DFT results

PBEsol (partly with r2SCAN force constants) + T-matrix and Boltzmann transport predicts that Zr on C's site in 4H-SiC (space group P63mc) (4H polytype, quasi-cubic (k) C site, charge +2, Zr relaxed off the site, no free-carrier scattering, 1e20 defects/cm³, averaged over directions) (remark: the same calculation in r2SCAN missed its lab check on dopants that give free carriers; the defect's scattering is probably a little low; from a small supercell, whose images affect the defect strongly) has a lattice thermal conductivity reduction at 300 K of 74 % and a thermal resistivity increment ΔW (300 K) of 6.8 m K/kW.